Q: What does GGA-PBE give for L10 NiZn?
A: The density of states within about 0.2 eV of the Fermi level is 0.313 states/eV per atom, the mean Fermi velocity is 7.029 10⁵ m/s and the energy relative to the CsCl type structure is -15.86 meV/atom.

Task: estimate the DFT-LDA result for Co2AlPb2 (space group P-3m1).
Answer: density of states within about 0.2 eV of the Fermi level 0.845 states/eV per atom

Task: estimate the r²SCAN result for orthorhombic Co2CS (space group Pmn2_1, orthorhombic) (-1.5% equibiaxial strain in (010)).
Answer: density of states within about 0.2 eV of the Fermi level 0.688 states/eV per atom

Task: estimate the WC result for monoclinic TaWC2 (space group C2/m, monoclinic).
Answer: density of states within about 0.2 eV of the Fermi level 0.345 states/eV per atom

Task: estimate the r2SCAN+rVV10 result for CdI2-type nickel ditelluride.
Answer: density of states within about 0.2 eV of the Fermi level 0.510 states/eV per atom and mean Fermi velocity 5.817 10⁵ m/s

Q: What does GGA-PBE give for cubic rhodium aluminide (space group Pm-3m, cubic) (at the lattice parameters of NiAl)?
A: The density of states within about 0.2 eV of the Fermi level is 0.222 states/eV per atom and the mean Fermi velocity is 6.452 10⁵ m/s.

Q: What does LAK give for CaCdGe (space group P-62m) (remark: doubtful)?
A: The density of states within about 0.2 eV of the Fermi level is 0.031 states/eV per atom.

Q: What does r²SCAN give for orthorhombic RuCoNi2Al5 (space group Pmm2, orthorhombic) (P = 16 GPa)?
A: The density of states within about 0.2 eV of the Fermi level is 0.457 states/eV per atom and the spin polarisation near the Fermi level is -19.32 %.